Calculated properties

WC run on hexagonal Ti5Si3 (remark: doubtful: it includes the strain energy of another functional's geometry) finished: E_f = -0.81 eV/atom; vs experiment: formation enthalpy = -579 kJ/mol, or -0.75 eV/atom (hexagonal)
PBE+U run on Gd2Zn2O5 (space group C2/c) finished: E_f = -2.78 eV/atom
DFT-PBEsol run on CdZn3S3Se (space group P3m1) finished: E_f = -0.72 eV/atom
SevenNet-l3i5 (machine-learned potential) run on AlIn5P6 (space group Cm) finished: E_f = -0.30 eV/atom
SCAN run on hafnium zirconium titanium telluride (HfZrTi2Te8) (space group P2/m) (remark: doubtful: it includes the strain energy of another functional's geometry) finished: E_f = -0.83 eV/atom
MACE-MPA-0 (machine-learned potential) run on stannite Cu2CdSiTe4 (space group I-42m) finished: E_f = -0.21 eV/atom
DFT-PBEsol run on intermetallic SrBi2 (space group Cmcm) finished: E_f = -0.64 eV/atom
rVV10 run on cadmium tin oxide (CdSnO2) (space group Cmc21) finished: E_f = -1.25 eV/atom
DFT-PBE run on SnGeSSe (space group Pmc21) (remark: doubtful: it includes the strain energy of another functional's geometry) finished: E_f = -0.35 eV/atom
DFT (r2SCAN) run on rubidium silver selenide (RbAgSe) (space group F-43m) finished: E_f = -0.46 eV/atom
DFT-PBE run on strontium lead ruthenium oxide (Sr2PbRuO6) (space group P4/mmm) (remark: doubtful: it includes the strain energy of another functional's geometry) finished: E_f = -1.69 eV/atom
MACE-MPA-0 (machine-learned potential) run on strontium hafnium ruthenium oxide (Sr2HfRuO6) (space group P4/mmm) (remark: not the ground state) finished: E_f = -2.70 eV/atom
DFT (r2SCAN) run on intermetallic Ru2RhPt (space group P3m1) (remark: doubtful: it includes the strain energy of another functional's geometry) finished: E_f = 0.04 eV/atom
DFT-PBEsol run on intermetallic TiAl (space group P3m1) finished: E_f = -0.11 eV/atom; vs experiment: TiAl (P4/mmm): formation enthalpy = -74.5 kJ/mol
DFT (LDA) run on NbVC (space group P3m1) finished: E_f = -0.46 eV/atom
DFT-PBE run on intermetallic CoAgAl2 (space group P4/mmm) finished: E_f = -0.33 eV/atom
PW91 run on tantalum zirconium titanium sulfide (TaZrTiS6), isolated sheet finished: E_f = -1.37 eV/atom
PET-OMAD-S (machine-learned potential) run on In3GaPAs3 (space group Pmm2) finished: E_f = -0.22 eV/atom
DFT-PBEsol run on potassium zinc phosphide (K4ZnP2) (space group R-3m) finished: E_f = -0.38 eV/atom
SevenNet-0 (machine-learned potential) run on ordered Ba0.5Ca0.5F2 (space group R-3m) finished: E_f = -3.83 eV/atom
DFT-PBEsol run on Ga3PO7 (space group R3m) finished: E_f = -2.06 eV/atom
DFT-PBE run on LaTaO4 (space group P-4m2) finished: E_f = -2.88 eV/atom
DFT-PBE run on ordered Zr0.25Hf0.75Si (space group Pm) finished: E_f = -0.85 eV/atom
PET-OMat-S (machine-learned potential) run on Bh CoPt (space group P-6m2) finished: E_f = -0.03 eV/atom; vs experiment: CoPt (P4/mmm): formation enthalpy = -26.8 kJ/mol (ordered)
LAK run on SnCO4 (space group Cc) (remark: doubtful: it includes the strain energy of another functional's geometry) finished: E_f = -1.36 eV/atom
r2SCAN+rVV10 run on GeSn3C4 (space group Pmm2) finished: E_f = 0.78 eV/atom
PBE+D3(BJ) run on VSnTe4 (space group P3m1) finished: E_f = -0.14 eV/atom
PBE+D3(BJ) run on Cs2SnI6 (space group Fm-3m) finished: E_f = -1.26 eV/atom
DFT-PBE run on copper indium aluminum selenide (Cu2InAlSe4) (space group P-3m1) finished: E_f = -0.36 eV/atom
MACE-MPA-0 (machine-learned potential) run on EuPbTi2O6 (space group I-42m) finished: E_f = -2.88 eV/atom
MACE-MPA-0+D3(BJ) (machine-learned potential) run on Hg3Zn3OTe5 (space group P3m1) finished: E_f = -0.18 eV/atom
rVV10 run on rhenium tin sulfide (ReSn2S6) (space group P-3m1) finished: E_f = -0.38 eV/atom